Computed values

## Co2 La1 P2 (100) in P4/nmm, no. 129, 4.0 Å film
r²SCAN results
remark: doubtful
mean nearest-neighbor separation: 2.349 Å
separation of the film's two opposite outermost atomic planes: 2.720 Å
shortest nearest-neighbor distance: 2.210 Å

## Ir3CuZn4 in I4/mmm, (100) surface, 4.2 Å film
PBEsol results
γ_surf: 1.83 J/m²

## Al1 Ba1 H1 Sn1 in P3m1, no. 156, neutral vacant tin site (VSn), 36-atom cell
DD-r2SCANH results
remark: doubtful
net spin magnetic moment per cell: 2 μ_B

## Ca3 Sr1 Zn8 in P3m1, no. 156
HSE12 results
density of electronic states g(E) within roughly 0.4 eV on either side of the Fermi level: 0.350 states/eV per atom

## Ga5Al2Sb7 in R3m, neutral Al-on-Sb antisite (site 6 of 7), 42-atom cell, from the pure elements
r²SCAN results
remark: doubtful
E_form: 1.88 eV

## In1 La6 Zn1 (100) in I4/mmm, no. 139, 10.6 Å film
r²SCAN results
γ_surf: 0.69 J/m²

## Cd1 Co1 O1 S1, slab cut parallel to the (100) plane, about 11 Å thick (on the ordered crystal's own axes), with Zn for the outermost Cd
PBEsol results
mean nearest-neighbor separation: 2.151 Å
thickness between the outermost atoms: 9.925 Å
first-neighbor distance from a substitutional site to the film's host atoms: 2.233 Å

## Ge1 Ru1 Ti1 in Pnma, no. 62, arsenic substitutional on germanium (AsGe), 1 in 8
PET-OMat-S (machine-learned potential) results
substitutional energy: -0.33 eV

## Bi2 Pd4 Sr1 in I4/mcm, no. 140, gold substitutional on palladium (AuPd), 6.25% Au
PBEsol results
density of electronic states g(E) within roughly 0.4 eV on either side of the Fermi level: 0.483 states/eV per atom

## As6 Co1 Pd1 in C2/m, no. 12, phosphorus substitutional on arsenic (PAs) (site 3 of 4), 1 in 24
r2SCAN+rVV10 results
substitutional energy: -0.04 eV

## bcc W, substitutional sodium impurity (NaW), 1 in 32
SOGGA11 results
remark: doubtful: it includes the strain energy of another functional's geometry
substitutional energy: 4.12 eV

## Hf3 S4 Se4 Ti1 in Cm, no. 8, ultrathin sheet, 1 layer
r2SCAN+rVV10 results
harmonic mean of the directional hole effective masses: 0.197 m_e

## Ge1 La1 Se1 Y1 in R3m, no. 160, neutral vacant selenium site (VSe), 28-atom cell, from the pure elements
r2SCAN+SOC results
remark: doubtful: it includes the strain energy of another functional's geometry
E_form: 4.99 eV

## Au7 Pd4 (010) in P-1, no. 2, 9.7 Å film
EAM (force field) results
γ_surf: 1.32 J/m²

## V11Fe in Immm, (001) surface, 18.6 Å film
HSE06 results
E_vac − EF: 4.99 eV

## C1 Ge3 (11-20) in R-3m, no. 166, 7.3 Å film
r²SCAN results
mean nearest-neighbor separation: 2.063 Å
separation of the film's two opposite outermost atomic planes: 6.936 Å
shortest nearest-neighbor distance: 1.910 Å